formula	system	theory	remark	result
the Σ7 (321)[-111] symmetric tilt grain boundary in diamond-cubic Ge	-	PBEsol	not checked against measurements	work of separation 1.68 J/m^2
Σ65 (11 3 0)[001] symmetric tilt grain boundary in bcc Mo	-	RPBE	not checked against measurements	work of separation 3.98 J/m^2
fcc Al(111)/Al(111) interface with 8 × 10¹⁴ N atoms/cm² between the two sides	from bottom to top, no twist between close-packed directions, aligned leads	r2SCAN	this method missed its lab check; an idealized interface; the parted faces rebuild	interface-stack work of separation, weakest plane 1.56 J/m^2
the Σ5 (430)/(100)[001] asymmetric tilt grain boundary in CsCl-type RuAl	-	r2SCAN	not checked against measurements; may depend on the cell's size	work of separation 3.55 J/m^2
Σ13 (320)[001] symmetric tilt grain boundary in L12 Al3Sc	-	r2SCAN	not checked against measurements; a lower structure may exist; the cut leaves faces that lie above the crystal's plain ones	work of separation 2.60 J/m^2
fcc Cu Σ3 (55$\bar{1}$)/(117) [1$\bar{1}$0] asymmetric tilt grain boundary	-	PBEsol	not checked against measurements	work of separation 3.26 J/m^2
Σ51 (1 1 10)[1-10] symmetric tilt grain boundary in bcc W	-	RPBE	not checked against measurements	work of separation 5.38 J/m^2
Σ17 (410) boundary between NaCl-type ZrN grains tilted symmetrically about [001]	-	r2SCAN	not checked against measurements	work of separation 1.66 J/m^2
D022 Al3Nb(112) / 7.3 Cl atoms per nm² / D022 Al3Nb(112) junction	sequence given from the bottom, parallel close-packed rows, twinned leads	RPBE	the same calculation in r2SCAN missed its lab check; an idealized interface; a small or negative work is unsure	interface-stack work of separation, weakest plane 0.04 J/m^2
[001] symmetric tilt GB Σ25(710) of body-centred cubic Ta	-	PBEsol	not checked against measurements	work of separation 4.54 J/m^2
the Σ3 (55-1)/(117)[1-10] asymmetric tilt grain boundary in rock-salt TaC	-	RPBE	not checked against measurements; a lower structure may exist	work of separation 3.25 J/m^2
fcc Ir(111)/Ir(111) interface with 12.1 × 10¹⁴ B atoms/cm² between the two sides	sequence given from the bottom, parallel close-packed rows, twinned leads	PBEsol	the same calculation in r2SCAN missed its lab check; an idealized interface	interface-stack work of separation, weakest plane 4.89 J/m^2
junction of two C11b-phase MoSi$_{2}$(110) electrodes with interfacial F at an areal density of 2.8 atoms nm⁻²	stack order bottom → top, close-packed rows ∥	PBEsol	the same calculation in r2SCAN missed its lab check; an idealized interface; the parted faces rebuild	interface-stack work of separation, weakest plane 3.36 J/m^2
Ti (hcp) bicrystal with a (30$\bar{3}$2) symmetric tilt boundary, rotation axis [1$\bar{2}$10]	-	RPBE	not checked against measurements; may depend on the cell's size	work of separation 3.17 J/m^2
monoclinic ZrO$_{2}$ with a ($\bar{1}$02) twin boundary	-	r2SCAN	not checked against measurements; the cut leaves faces that lie above the crystal's plain ones	work of separation 2.59 J/m^2
the Σ29 (423)[11-2] symmetric tilt grain boundary in fluorite NiSi2	-	RPBE	not checked against measurements	work of separation 1.18 J/m^2